Computed values

[HSE] α-Al2O3, Mo-on-Al substitution, total magnetic moment 1 μB for q = +2 and 2 μB for q = +1: (2+/1+) charge transition level above the VBM = 2.26 eV, (2+/1+) charge transition level below the CBM = 5.86 eV
[HSE] orthorhombic MoO3, Al in an interstitial position (remark: a lower state may be missing; the host's gap is unsure; this method missed its lab check): (3+/2+) charge transition level above the VBM = 2.20 eV, (3+/2+) charge transition level below the CBM = 1.32 eV
[HISS] ordered Hf0.5Zr0.5O2 (space group Pc), H in an interstitial position paired with an O vacancy defect, on the O sublattice with 2 Hf and 1 Zr neighbours, average bond length 2.11 Å, total magnetization 1 μB for q = +2 and 0 μB for q = +1, in a metastable structure at q = +1 (remark: one charge is never the lowest (negative U); the pair isn't bound at some charges; this method missed its lab check): (2+/1+) charge transition level above the VBM = 4.75 eV, (2+/1+) charge transition level below the CBM = 1.75 eV
[HISS] zinc-blende GaSb (space group F-43m), Cr on Ga's site, net spin 3 μB at charge 0 and 4 μB at charge -1 (remark: may be a broken-symmetry spin state; this method missed its lab check): (0/1-) charge transition level above the VBM = 0.16 eV, (0/1-) charge transition level below the CBM = 0.92 eV
[DD-r²SCAN] AlN, N vacancy defect paired with a Si-on-Al substitution, total spin moment of 1 μB in the -1 charge state and 0 μB in the -2 charge state, with a metastable structure in the -1 charge state (remark: one charge is never the lowest (negative U)): (1-/2-) charge transition level above the VBM = 5.12 eV, (1-/2-) charge transition level below the CBM = 1.52 eV
[r²SCAN] 3C-SiC (space group F-43m), C antisite on the Si site paired with an Al-on-Si substitution, charge-state-specific ground-state geometry (remark: one charge would lose its carrier to a band; not checked against measurements): (1+/0) charge transition level above the VBM = -0.19 eV, pressure coefficient of the (+1/0) charge transition level with respect to the valence band edge = -20 meV/GPa, ∂(E_CBM − ε(+1/0))/∂P = 18 meV/GPa
[G₀W₀@r²SCAN + r²SCAN+rVV10 relaxation energies] Ge4SeS3 (space group P-1), Rh on Ge's site, an ordered alloy, on the 2i site with 2 S + 1 Se neighbours at a mean 2.48 Å (remark: less sure for a partly filled d or f shell; a charge may not be stable; not converged with the cell's size; not checked against measurements): (2-/3-) charge transition level above the VBM = 1.35 eV
[r²SCAN] monoclinic HfO2 (space group P21/c), Ta-on-Hf substitution paired with a Ba-on-Hf substitution, charge-state-specific ground-state geometry (remark: the spin is unsure; the pair may not be bound; one charge would lose its carrier to a band; not checked against measurements): (2-/3-) charge transition level above the VBM = 4.78 eV, pressure coefficient of the (-2/-3) charge transition level with respect to the valence band edge = 30 meV/GPa, ∂(E_CBM − ε(-2/-3))/∂P = -25 meV/GPa
[HSE] β-Si3N4 (space group P63/m), Tc on Si's site, net spin 2 μB at charge -3 and 3 μB at charge -4, in a metastable form at charge -3 (remark: one charge is never the lowest (negative U); an unsure charge correction): (3-/4-) charge transition level above the VBM = 3.73 eV, (3-/4-) charge transition level below the CBM = 2.03 eV
[HISS] AlAs, Al vacancy defect, total spin moment of 2 μB in the +1 charge state and 3 μB in the 0 charge state, with a metastable structure in the +1 charge state (remark: the same atoms are lower as another defect; may be a broken-symmetry spin state; the spin is unsure; this method missed its lab check): (1+/0) charge transition level above the VBM = 0.30 eV, (1+/0) charge transition level below the CBM = 2.08 eV
[dielectric-dependent range-separated hybrid r²SCAN] substitutional Co on the Zr site in freestanding 1T-ZrS2 monolayer (remark: such values missed their lab check): (1+/0) charge transition level above the VBM = 0.76 eV, (1+/0) charge transition level below the CBM = 2.09 eV, position of the +1/0 defect transition level relative to E_vac = -6.74 eV, (0/1-) charge transition level above the VBM = 1.18 eV, (0/1-) charge transition level below the CBM = 1.67 eV, position of the 0/-1 defect transition level relative to E_vac = -6.32 eV
[DD-RSH-CAM] ordered AlSb0.75As0.25 (space group P-43m), Ni-on-Al substitution, chemically ordered alloy (remark: spin-orbit coupling matters here, and is left out; less sure for a partly filled d or f shell; this method missed its lab check): (0/1-) charge transition level above the VBM = 0.06 eV, (0/1-) charge transition level below the CBM = 1.41 eV
[HSE06 on r²SCAN geometries] one La atom inserted into a silicon-rich a-SiN:H network containing 13% hydrogen, mean over the most stable site of each cell (remark: not checked against measurements; the glass is a bond-switching model): (3+/1+) charge transition level above the VBM = 0.72 eV
[r²SCAN with HSE06 band edges] Si2CN4 (space group Aea2), Ti-on-C substitution (remark: less sure for a partly filled d or f shell; a charge may not be stable; an unsure finite-size correction; the carriers may be the host's own; the host's gap may be too narrow; this method missed its lab check): (3-/4-) charge transition level above the VBM = 5.51 eV, (3-/4-) charge transition level below the CBM = 0.26 eV
[r²SCAN] bixbyite In2O3, O interstitial paired with a Hf-on-In substitution, charge-state-specific ground-state geometry (remark: not checked against measurements): (1+/1-) charge transition level above the VBM = 1.26 eV, pressure coefficient of the (+1/-1) charge transition level with respect to the valence band edge = -2 meV/GPa, ∂(E_CBM − ε(+1/-1))/∂P = 35 meV/GPa
[DD-PBE0 on r²SCAN geometries] an extra Sb atom in amorphous Si3N4, mean over cells' lowest sites (remark: not checked against measurements; a learned potential made the glass; charge or spin leaves the guest in some cells; the guest binds to a flaw of the glass in some cells): (1+/0) charge transition level above the VBM = 2.62 eV
[HSE] InGaZnO4 (space group P2/m), N-on-O substitution paired with a Li-on-Zn substitution, ordered-cation cell, O site, neighbours 2 Ga + 2 Zn, d_avg = 2.03 Å, M = 2 μB (q = +2), M = 1 μB (q = +1), metastable at q = +2 (remark: one charge is never the lowest (negative U)): (2+/1+) charge transition level above the VBM = 0.85 eV, (2+/1+) charge transition level below the CBM = 2.16 eV
[DD-r²SCAN] β-Ga2O3 (space group C2/m), Co-on-Ga substitution, Ga site, CN = 6 (O), d_avg = 2.00 Å, M = 0 μB (q = 0), 1 μB (q = -1), metastable at q = -1 (remark: the spin is unsure; a lower electronic state was found): (0/1-) charge transition level above the VBM = 3.57 eV, (0/1-) charge transition level below the CBM = 1.97 eV
[HSE] HfSiO4 (space group I41/amd), Ta on Si's site (remark: spin-orbit coupling matters here, and is left out; less sure for a partly filled d or f shell; the host's gap may be too narrow; this method missed its lab check): (1+/0) charge transition level above the VBM = 5.26 eV, (1+/0) charge transition level below the CBM = 1.98 eV, (0/3-) charge transition level above the VBM = 6.34 eV, (0/3-) charge transition level below the CBM = 0.91 eV, (3-/4-) charge transition level above the VBM = 6.37 eV, (3-/4-) charge transition level below the CBM = 0.87 eV
[rev-vdW-DF2] one Ni adatom on unsupported puckered single-layer GeS (remark: the same atoms are lower as another defect; such values missed their lab check): (1+/0) charge transition level above the VBM = -0.14 eV, (1+/0) charge transition level below the CBM = 1.80 eV, position of the +1/0 defect transition level relative to E_vac = -5.30 eV, (0/1-) charge transition level above the VBM = 1.32 eV, (0/1-) charge transition level below the CBM = 0.33 eV, position of the 0/-1 defect transition level relative to E_vac = -3.83 eV
[DD-r²SCAN] C-type Y2O3, vanadium-on-Y substitution, Y site type: 6 × O at mean 2.28 Å, spin polarization 1 μB at q = +3 and 0 μB at q = +2 (remark: the host itself traps this carrier about as well): (3+/2+) charge transition level above the VBM = 1.04 eV, (3+/2+) charge transition level below the CBM = 5.78 eV
[HSE] ordered In0.25Al0.75P (space group P-43m), B in an interstitial position, chemically ordered alloy (remark: a lower state may be missing; the host's gap may be too narrow; this method missed its lab check): (3+/1+) charge transition level above the VBM = 0.45 eV, (3+/1+) charge transition level below the CBM = 1.95 eV
[r²SCAN] alpha-quartz GeO2, Al-on-Ge substitution, total spin moment of 2 μB in the +1 charge state and 1 μB in the 0 charge state, with a metastable structure in the +1 charge state (remark: one charge would lose its carrier to a band; this method missed its lab check): (1+/0) charge transition level above the VBM = -0.09 eV, (1+/0) charge transition level below the CBM = 4.31 eV
[DD-r²SCAN] zinc-blende Si0.5Ge0.5, Au-on-Si substitution, ordered alloy, lowest-energy configuration for each charge state (remark: the spin is unsure; not checked against measurements): (0/1-) charge transition level above the VBM = 0.48 eV, pressure coefficient of the (0/-1) charge transition level with respect to the valence band edge = 0 meV/GPa, ∂(E_CBM − ε(0/-1))/∂P = -16 meV/GPa
[HSE] monoclinic ZrO2 (space group P21/c), Zr interstitial, total magnetic moment 0 μB for q = +4 and 1 μB for q = +3 (remark: an unsure charge correction): (4+/3+) charge transition level above the VBM = 2.96 eV, (4+/3+) charge transition level below the CBM = 2.33 eV
[r²SCAN] alpha-quartz SiO2 (space group P3221), Mg-on-Si substitution paired with a C-on-O substitution, charge-state-specific ground-state geometry (remark: depends on the cell's size; the spin is unsure; not checked against measurements): (1+/0) charge transition level above the VBM = 3.39 eV, pressure coefficient of the (+1/0) charge transition level with respect to the valence band edge = 144 meV/GPa, ∂(E_CBM − ε(+1/0))/∂P = -51 meV/GPa
[HSE] ordered AlSb0.125As0.875 (space group F-43m), K-on-Al substitution, ordered-alloy host, Wyckoff position 16e, coordinated by 4 As atoms (mean bond length 2.48 Å): (1-/2-) charge transition level above the VBM = 1.18 eV, (1-/2-) charge transition level below the CBM = 0.48 eV
[r²SCAN with HSE06 band edges] bixbyite Sc2O3, Nb-on-Sc substitution, at the 8a Wyckoff position with 6 O nearest neighbours, average distance 2.12 Å (remark: less sure for a partly filled d or f shell; the host's gap may be too narrow): (2+/1+) charge transition level above the VBM = 3.57 eV, (2+/1+) charge transition level below the CBM = 2.13 eV, (1+/0) charge transition level above the VBM = 4.44 eV, (1+/0) charge transition level below the CBM = 1.25 eV, (0/1-) charge transition level above the VBM = 4.87 eV, (0/1-) charge transition level below the CBM = 0.82 eV
[HSE06 + a hydrogenic model with r²SCAN's band mass] rhombohedral Bi2Te3, P-on-Te substitution, 6c site, 3 Bi and 2 Te neighbors at an average distance of 3.36 Å (remark: spin-orbit coupling matters here, and is left out; not converged with the cell's size; this method missed its lab check): (0/1-) charge transition level above the VBM = 0.00 eV, (0/1-) charge transition level below the CBM = 0.86 eV
[r²SCAN] Si, substitutional Te paired with substitutional Al, charge-state-specific ground-state geometry: (1+/0) charge transition level above the VBM = 0.72 eV, pressure coefficient of the (+1/0) charge transition level with respect to the valence band edge = -9 meV/GPa, ∂(E_CBM − ε(+1/0))/∂P = -8 meV/GPa
[G₀W₀@r²SCAN + r²SCAN relaxation energies] rhombohedral BaTiO3 (space group R3m), Mo on Ba's site (remark: less sure for a partly filled d or f shell; a charge may not be stable; the host's gap is unsure; not converged with the cell's size; not checked against measurements): (4+/3+) charge transition level above the VBM = 1.81 eV
[r²SCAN+rVV10] substitutional Co on the Zr site in freestanding 1T-ZrSe2 monolayer (remark: such values missed their lab check): (1-/2-) charge transition level above the VBM = 0.91 eV, (1-/2-) charge transition level below the CBM = -0.06 eV, position of the -1/-2 defect transition level relative to E_vac = -5.08 eV